Simulation summary

Formula & Symmetry & System & Method & Result \\
\hline
alpha-Al2O3 & R-3c & Co on the Al site, defect charge -1, spin magnetic moment 3 μB & PBEsol & shortest Co–O distance around Co (×3) 1.95 Å; Co–O stretching force constant for the 3 nearest O neighbors 7.1 eV/Å²; distance from Co to each of its 4th through 6th closest O neighbors 2.13 Å; k_stretch(Co–O) for the 4th–6th nearest O 2.3 eV/Å² \\
β-Ga2O3 & C2/m & Co on the Ga site, uncharged, at the octahedral gallium position & HSE06 & shortest Co–O distance around Co (×3) 1.92 Å; Co–O stretching force constant for the 3 nearest O neighbors 6.5 eV/Å²; 4th shortest Co–O interatomic distance 1.92 Å; spring constant along the line from cobalt to the 4th closest oxygen atom 6.0 eV/Å²; distance from Co to each of its 5th through 6th closest O neighbors 1.97 Å; k_stretch(Co–O) for the 5th–6th nearest O 3.7 eV/Å² \\